Within r2SCAN, Ba2 O6 Re1 Sr1 [R-3, No. 148] is found to have a hole mass (in the ab plane) of 3.0 m_e and a hole mass (along c) of 2.5 m_e.
K3Sm2DyS6 [C2/m] was studied in r2SCAN+rVV10, where its electron density of states mass equals 1.4 m_e, its effective density of conduction states at 300 K equals 4.1e+19 per cm³, its distance to the next conduction band equals 0.46 eV, its hole mass equals 0.91 m_e, its hole density of states mass equals 1.7 m_e and its effective density of valence states at 300 K equals 5.4e+19 per cm³.
Bi1 O6 Sn1 Ta1 [P-31c, No. 163] was studied in r2SCAN, where its elastic constant (C11) equals 282 GPa, its elastic constant (C12) equals 136 GPa, its elastic constant (C13) equals 101 GPa, its elastic constant (C33) equals 156 GPa, its elastic constant (C44) equals 70.0 GPa and its elastic constant (C15) equals 19.4 GPa.
Within r2SCAN+rVV10, Bi3 La1 Sn2 [Pmc2₁, No. 26] is found to have a states at the Fermi level of 0.23 per eV per atom.
Experiment gives Ba1 Te1 (Fm-3m) a formation enthalpy of -269.6 kJ/mol, or -1.397 eV/atom. Within r2SCAN+rVV10, Ba1 Te1 [P6₃/mmc, No. 194] is found to have a formation energy of -2.03 eV per atom.
Ba1 Li2 Se4 Sn1 [I-42m, No. 121] was studied in r2SCAN+rVV10, where its electron mass (in the ab plane) equals 0.54 m_e and its electron mass (along c) equals 0.45 m_e.
Within r2SCAN+rVV10, C13H12Cl2N4OPb [P-1] is found to have a hole density of states mass of 5.4 m_e, an effective density of valence states at 300 K of 3.1e+20 per cm³ and a distance to the next valence band of 0.02 eV.
Within r2SCAN, TiTaCo [Fmmm] is found to have a shear modulus of 44.4 GPa, a Young's modulus of 123 GPa, a Poisson ratio of 0.39, a density of 10.6 g/cm³, a hydrostatic bulk modulus of 182 GPa and a universal anisotropy index of 1.5.